Crystal	Symmetry	Method	⟨q<sub>Bader</sub>⟩(Co) [e]	⟨q<sub>Bader</sub>⟩(V) [e]	⟨q<sub>Bader</sub>⟩(S) [e]
Co1 S8 V4	P6<sub>3</sub>/mmc	DFT (r2SCAN)	0.93	1.46	-0.85